Ru on Al's site in YAl3N4 (space group Cm) (an ordered alloy, on the 2a site with 4 N neighbours at a mean 1.95 Å) was studied in r²SCAN with HSE06 band edges (remark: less sure for a partly filled d or f shell; a charge may not be stable; the host's gap may be too narrow), where its transition level above valence band (-1/-2) equals 3.49 eV and its transition level below conduction band (-1/-2) equals 0.22 eV.
N on O's site in YAG (Y3Al5O12) (space group Ia-3d) was studied in G0W0@r²SCAN + r²SCAN relaxation energies (remark: a charge may not be stable; an unsure finite-size correction; the carriers may be the host's own; the host's gap may be too narrow; not converged with the cell's size; not checked against measurements), where its transition level above valence band (+5/+4) equals 0.33 eV.
A N interstitial defect in monoclinic ZrO2 (lowest-energy configuration for each charge state) was studied in HSE06 (remark: not checked against measurements), where its transition level above valence band (+2/+1) equals 2.11 eV, its pressure coefficient of the transition level's height above the valence band (+2/+1) equals -18 meV/GPa and its pressure coefficient of the transition level's depth below the conduction band (+2/+1) equals 14 meV/GPa.
S substituting for As in CuAu-I GaAlAs2 (atomically ordered alloy) was studied in HSE06 (remark: a less sure level; may be too deep; this method missed its lab check), where its transition level above valence band (+1/0) equals 1.80 eV and its transition level below conduction band (+1/0) equals 0.05 eV.
N-for-S substitution in suspended single-layer penta-PdS2 was studied in r²SCAN+rVV10 (remark: such values missed their lab check), where its transition level above valence band (+1/0) equals -0.15 eV, its transition level below conduction band (+1/0) equals 1.58 eV, its transition level relative to the vacuum level (+1/0) equals -5.90 eV, its transition level above valence band (0/-1) equals 1.61 eV, its transition level below conduction band (0/-1) equals -0.17 eV and its transition level relative to the vacuum level (0/-1) equals -4.14 eV.
A complex of Li substituting for Ga and a missing N atom in α-GaN (lowest-energy configuration for each charge state) was studied in r2SCAN (remark: its two charges lie on unlike sites or axes; not checked against measurements), where its transition level above valence band (+1/-1) equals 0.70 eV, its pressure coefficient of the transition level's height above the valence band (+1/-1) equals -34 meV/GPa and its pressure coefficient of the transition level's depth below the conduction band (+1/-1) equals 70 meV/GPa.
Within HSE06, a substitutional Mn dopant in cubic C (space group Fd-3m) (lowest-energy configuration for each charge state) is found to have a transition level above valence band (+1/0) of 1.38 eV, a pressure coefficient of the transition level's height above the valence band (+1/0) of -1 meV/GPa and a pressure coefficient of the transition level's depth below the conduction band (+1/0) of 6 meV/GPa.
Ti_ad on the Se-terminated surface of free-standing monolayer WSSe (Janus 2H) was studied in HSE06 (remark: such values missed their lab check), where its transition level above valence band (+2/+1) equals -0.10 eV, its transition level below conduction band (+2/+1) equals 2.34 eV and its transition level relative to the vacuum level (+2/+1) equals -5.91 eV.